r2SCAN+rVV10 predicts that Cd2HgS3 (No. 119) (temperature: 300) has a lattice thermal conductivity in its best direction at 300 K by the Boltzmann equation in r2SCAN of 1.48 W/(m K), a mean lattice thermal conductivity with one isotope of each element at 300 K by the Boltzmann equation in r2SCAN of 1.22 W/(m K), a share of the heat-carrying phonons' scattering that is by four-phonon collisions in r2SCAN with dispersion forces at 300 K of 39 %, a free path beyond which half of the heat is carried at 300 K by the Boltzmann equation in r2SCAN of 6.9 nm, a lattice thermal conductivity along a at 300 K by the Boltzmann equation in r2SCAN of 1.48 W/(m K) and a lattice thermal conductivity along b at 300 K by the Boltzmann equation in r2SCAN of 1.48 W/(m K). r2SCAN+rVV10 gives LaNaPbTe3 (No. 44) (temperature: 300) a lattice thermal conductivity in its best direction at 300 K by the Boltzmann equation in r2SCAN of 2.32 W/(m K), a mean lattice thermal conductivity with one isotope of each element at 300 K by the Boltzmann equation in r2SCAN of 1.48 W/(m K), a share of the heat-carrying phonons' scattering that is by four-phonon collisions at 300 K by the Boltzmann equation in r2SCAN of 14.5 %, a free path beyond which half of the heat is carried at 300 K by the Boltzmann equation in r2SCAN of 18.6 nm, a lattice thermal conductivity along a at 300 K by the Boltzmann equation in r2SCAN of 1.23 W/(m K) and a lattice thermal conductivity along b at 300 K by the Boltzmann equation in r2SCAN of 2.32 W/(m K). r2SCAN+rVV10 predicts that Ba2Te4Th (No. 55) (temperature: 300) has a lattice thermal conductivity in its best direction at 300 K by the Boltzmann equation in r2SCAN of 2.41 W/(m K), a mean lattice thermal conductivity with one isotope of each element at 300 K by the Boltzmann equation in r2SCAN of 1.74 W/(m K), a share of the heat-carrying phonons' scattering that is by four-phonon collisions at 300 K by the Boltzmann equation in r2SCAN of 10.1 %, a free path beyond which half of the heat is carried at 300 K by the Boltzmann equation in r2SCAN of 16.5 nm, a lattice thermal conductivity along a at 300 K by the Boltzmann equation in r2SCAN of 1.73 W/(m K) and a lattice thermal conductivity along b at 300 K by the Boltzmann equation in r2SCAN of 1.04 W/(m K). DFT-r2SCAN predicts that AlBBe (No. 216) (temperature: 300, grain: 20) (remark: without scattering by electrons) has a lattice thermal conductivity in its best direction at 300 K by the Boltzmann equation in r2SCAN of 29.19 W/(m K), a mean lattice thermal conductivity with one isotope of each element at 300 K by the Boltzmann equation in r2SCAN of 29.63 W/(m K), a lattice thermal conductivity along a at 300 K by the Boltzmann equation in r2SCAN of 29.19 W/(m K), a lattice thermal conductivity along b at 300 K by the Boltzmann equation in r2SCAN of 29.19 W/(m K) and a lattice thermal conductivity along c at 300 K by the Boltzmann equation in r2SCAN of 29.19 W/(m K). r2SCAN+rVV10 gives Au21Pt4Sb4Sc25Sn21 (No. 160) (temperature: 300) a lattice thermal conductivity in its best direction at 300 K by the Boltzmann equation in r2SCAN of 9.14 W/(m K), a mean lattice thermal conductivity with one isotope of each element at 300 K by the Boltzmann equation in r2SCAN of 8.44 W/(m K), a share of the heat-carrying phonons' scattering that is by four-phonon collisions at 300 K by the Boltzmann equation in r2SCAN of 3.8 %, a free path beyond which half of the heat is carried at 300 K by the Boltzmann equation in r2SCAN of 204.5 nm, a lattice thermal conductivity along a at 300 K by the Boltzmann equation in r2SCAN of 8.04 W/(m K) and a lattice thermal conductivity along b at 300 K by the Boltzmann equation in r2SCAN of 8.04 W/(m K). DFT-r2SCAN predicts that Be10N2O7 (No. 156) (temperature: 300, grain: 20) has a lattice thermal conductivity in its best direction at 300 K by the Boltzmann equation in r2SCAN of 170.54 W/(m K), a mean lattice thermal conductivity with one isotope of each element at 300 K by the Boltzmann equation in r2SCAN of 139.39 W/(m K), a share of the heat-carrying phonons' scattering that is by four-phonon collisions at 300 K by the Boltzmann equation in r2SCAN of 4.4 %, a free path beyond which half of the heat is carried at 300 K by the Boltzmann equation in r2SCAN of 58.1 nm, a lattice thermal conductivity along a at 300 K by the Boltzmann equation in r2SCAN of 170.54 W/(m K) and a lattice thermal conductivity along b at 300 K by the Boltzmann equation in r2SCAN of 170.54 W/(m K). DFT-r2SCAN predicts that PtSSn (No. 198) (temperature: 300) has a lattice thermal conductivity in its best direction at 300 K by the Boltzmann equation in r2SCAN of 12.51 W/(m K), a mean lattice thermal conductivity with one isotope of each element at 300 K by the Boltzmann equation in r2SCAN of 12.94 W/(m K), a share of the heat-carrying phonons' scattering that is by four-phonon collisions at 300 K by the Boltzmann equation in r2SCAN of 5.2 %, a free path beyond which half of the heat is carried at 300 K by the Boltzmann equation in r2SCAN of 108.7 nm, a lattice thermal conductivity along a at 300 K by the Boltzmann equation in r2SCAN of 12.51 W/(m K) and a lattice thermal conductivity along b at 300 K by the Boltzmann equation in r2SCAN of 12.51 W/(m K). r2SCAN+rVV10 gives Lu2TeS2 (Immm) (temperature: 300) a lattice thermal conductivity in its best direction at 300 K by the Boltzmann equation in r2SCAN of 5.69 W/(m K), a mean lattice thermal conductivity with one isotope of each element at 300 K by the Boltzmann equation in r2SCAN of 4.74 W/(m K), a share of the heat-carrying phonons' scattering that is by four-phonon collisions in r2SCAN with dispersion forces at 300 K of 25 %, a free path beyond which half of the heat is carried at 300 K by the Boltzmann equation in r2SCAN of 24.1 nm, a lattice thermal conductivity along a at 300 K by the Boltzmann equation in r2SCAN of 5.69 W/(m K) and a lattice thermal conductivity along b at 300 K by the Boltzmann equation in r2SCAN of 5.14 W/(m K). DFT-r2SCAN gives Cu2HgS4Ti (No. 111) (temperature: 300) a lattice thermal conductivity in its best direction at 300 K by the Boltzmann equation in r2SCAN of 1.17 W/(m K), a mean lattice thermal conductivity with one isotope of each element at 300 K by the Boltzmann equation in r2SCAN of 1.12 W/(m K), a share of the heat-carrying phonons' scattering that is by four-phonon collisions at 300 K by the Boltzmann equation in r2SCAN of 35.7 %, a free path beyond which half of the heat is carried at 300 K by the Boltzmann equation in r2SCAN of 9.7 nm, a lattice thermal conductivity along a at 300 K by the Boltzmann equation in r2SCAN of 1.17 W/(m K) and a lattice thermal conductivity along b at 300 K by the Boltzmann equation in r2SCAN of 1.17 W/(m K). DFT-r2SCAN gives zinc-blende MgSe (F-43m) (temperature: 300) a lattice thermal conductivity in its best direction at 300 K by the Boltzmann equation in r2SCAN of 26.83 W/(m K), a mean lattice thermal conductivity with one isotope of each element at 300 K by the Boltzmann equation in r2SCAN of 29.77 W/(m K), a share of the heat-carrying phonons' scattering that is by four-phonon collisions at 300 K by the Boltzmann equation in r2SCAN of 15.9 %, a free path beyond which half of the heat is carried at 300 K by the Boltzmann equation in r2SCAN of 89.1 nm, a lattice thermal conductivity along a at 300 K by the Boltzmann equation in r2SCAN of 26.83 W/(m K) and a lattice thermal conductivity along b at 300 K by the Boltzmann equation in r2SCAN of 26.83 W/(m K). r2SCAN+rVV10 predicts that CdInKSe3 (No. 9) (temperature: 300) has a lattice thermal conductivity in its best direction at 300 K by the Boltzmann equation in r2SCAN of 0.59 W/(m K), a mean lattice thermal conductivity with one isotope of each element at 300 K by the Boltzmann equation in r2SCAN of 0.48 W/(m K), a share of the heat-carrying phonons' scattering that is by four-phonon collisions at 300 K by the Boltzmann equation in r2SCAN of 18.4 %, a free path beyond which half of the heat is carried at 300 K by the Boltzmann equation in r2SCAN of 18.8 nm, a lattice thermal conductivity along a at 300 K by the Boltzmann equation in r2SCAN of 0.59 W/(m K) and a lattice thermal conductivity along b at 300 K by the Boltzmann equation in r2SCAN of 0.58 W/(m K). DFT-r2SCAN gives β-Ge3N4 (No. 176) (temperature: 300) a lattice thermal conductivity in its best direction at 300 K by the Boltzmann equation in r2SCAN of 104.17 W/(m K), a mean lattice thermal conductivity with one isotope of each element at 300 K by the Boltzmann equation in r2SCAN of 68.95 W/(m K), a share of the heat-carrying phonons' scattering that is by four-phonon collisions at 300 K by the Boltzmann equation in r2SCAN of 5.7 %, a free path beyond which half of the heat is carried at 300 K by the Boltzmann equation in r2SCAN of 83.3 nm, a lattice thermal conductivity along a at 300 K by the Boltzmann equation in r2SCAN of 37.17 W/(m K) and a lattice thermal conductivity along b at 300 K by the Boltzmann equation in r2SCAN of 37.17 W/(m K). DFT-r2SCAN gives ordered Hf0.25Zr0.75O2 (No. 121) a lattice thermal conductivity in its best direction at 300 K by the Boltzmann equation in r2SCAN of 3.79 W/(m K). r2SCAN+rVV10 predicts that HgZnGeTe4 (I-4) (temperature: 300) has a lattice thermal conductivity in its best direction at 300 K by the Boltzmann equation in r2SCAN of 2.49 W/(m K), a mean lattice thermal conductivity with one isotope of each element at 300 K by the Boltzmann equation in r2SCAN of 2.02 W/(m K), a share of the heat-carrying phonons' scattering that is by four-phonon collisions at 300 K by the Boltzmann equation in r2SCAN of 15.4 %, a free path beyond which half of the heat is carried at 300 K by the Boltzmann equation in r2SCAN of 34.9 nm, a lattice thermal conductivity along a at 300 K by the Boltzmann equation in r2SCAN of 2.49 W/(m K) and a lattice thermal conductivity along b at 300 K by the Boltzmann equation in r2SCAN of 2.49 W/(m K). r2SCAN+rVV10 predicts that GaSe3 (No. 2) (temperature: 300) has a lattice thermal conductivity in its best direction at 300 K by the Boltzmann equation in r2SCAN of 1.53 W/(m K), a mean lattice thermal conductivity with one isotope of each element at 300 K by the Boltzmann equation in r2SCAN of 0.99 W/(m K), a share of the heat-carrying phonons' scattering that is by four-phonon collisions at 300 K by the Boltzmann equation in r2SCAN of 12.7 %, a free path beyond which half of the heat is carried at 300 K by the Boltzmann equation in r2SCAN of 13.5 nm, a lattice thermal conductivity along a at 300 K by the Boltzmann equation in r2SCAN of 1.23 W/(m K) and a lattice thermal conductivity along b at 300 K by the Boltzmann equation in r2SCAN of 1.20 W/(m K). r2SCAN+rVV10 gives Ba3OSi (No. 62) a lattice thermal conductivity in its best direction at 300 K by the Boltzmann equation in r2SCAN of 1.56 W/(m K). DFT-r2SCAN predicts that Cs2GePb (No. 146) has a lattice thermal conductivity in its best direction at 300 K by the Boltzmann equation in r2SCAN of 0.17 W/(m K). r2SCAN+rVV10 gives Be2TeSe (I-42d) (temperature: 300) a lattice thermal conductivity in its best direction at 300 K by the Boltzmann equation in r2SCAN of 44.70 W/(m K), a mean lattice thermal conductivity with one isotope of each element at 300 K by the Boltzmann equation in r2SCAN of 70.11 W/(m K), a share of the heat-carrying phonons' scattering that is by four-phonon collisions at 300 K by the Boltzmann equation in r2SCAN of 6.1 %, a free path beyond which half of the heat is carried at 300 K by the Boltzmann equation in r2SCAN of 163.4 nm, a lattice thermal conductivity along a at 300 K by the Boltzmann equation in r2SCAN of 44.23 W/(m K) and a lattice thermal conductivity along b at 300 K by the Boltzmann equation in r2SCAN of 44.23 W/(m K). r2SCAN+rVV10 predicts that AsBrMgZn (No. 164) (temperature: 300) has a lattice thermal conductivity in its best direction at 300 K by the Boltzmann equation in r2SCAN of 2.73 W/(m K), a mean lattice thermal conductivity with one isotope of each element at 300 K by the Boltzmann equation in r2SCAN of 2.03 W/(m K), a share of the heat-carrying phonons' scattering that is by four-phonon collisions at 300 K by the Boltzmann equation in r2SCAN of 7.5 % and a free path beyond which half of the heat is carried at 300 K by the Boltzmann equation in r2SCAN of 14.3 nm. r2SCAN+rVV10 predicts that CdSb2 (No. 33) has a lattice thermal conductivity in its best direction at 300 K by the Boltzmann equation in r2SCAN of 3.15 W/(m K). r2SCAN+rVV10 predicts that Sn5TeS4 (Cc) (temperature: 300) has a lattice thermal conductivity in its best direction at 300 K by the Boltzmann equation in r2SCAN of 1.85 W/(m K), a mean lattice thermal conductivity with one isotope of each element at 300 K by the Boltzmann equation in r2SCAN of 1.21 W/(m K), a share of the heat-carrying phonons' scattering that is by four-phonon collisions at 300 K by the Boltzmann equation in r2SCAN of 8.5 %, a free path beyond which half of the heat is carried at 300 K by the Boltzmann equation in r2SCAN of 38.6 nm, a lattice thermal conductivity along a at 300 K by the Boltzmann equation in r2SCAN of 1.23 W/(m K) and a lattice thermal conductivity along b at 300 K by the Boltzmann equation in r2SCAN of 0.64 W/(m K). DFT-r2SCAN predicts that alpha-Al2O3 has a lattice thermal conductivity in its best direction at 300 K by the Boltzmann equation in r2SCAN of 38.24 W/(m K). DFT-r2SCAN predicts that AlO4Sb (No. 65) (temperature: 300, grain: 20) has a lattice thermal conductivity in its best direction at 300 K by the Boltzmann equation in r2SCAN of 58.00 W/(m K), a mean lattice thermal conductivity with one isotope of each element at 300 K by the Boltzmann equation in r2SCAN of 45.18 W/(m K), a share of the heat-carrying phonons' scattering that is by four-phonon collisions at 300 K by the Boltzmann equation in r2SCAN of 2.5 %, a free path beyond which half of the heat is carried at 300 K by the Boltzmann equation in r2SCAN of 72.8 nm, a lattice thermal conductivity along a at 300 K by the Boltzmann equation in r2SCAN of 47.59 W/(m K) and a lattice thermal conductivity along b at 300 K by the Boltzmann equation in r2SCAN of 28.54 W/(m K). r2SCAN+rVV10 gives Mg3S4V (No. 221) (temperature: 300, grain: 20) (remark: without scattering by spins) a lattice thermal conductivity in its best direction at 300 K by the Boltzmann equation in r2SCAN of 22.93 W/(m K), a mean lattice thermal conductivity with one isotope of each element at 300 K by the Boltzmann equation in r2SCAN of 23.71 W/(m K), a lattice thermal conductivity along a at 300 K by the Boltzmann equation in r2SCAN of 22.93 W/(m K), a lattice thermal conductivity along b at 300 K by the Boltzmann equation in r2SCAN of 22.93 W/(m K) and a lattice thermal conductivity along c at 300 K by the Boltzmann equation in r2SCAN of 22.93 W/(m K).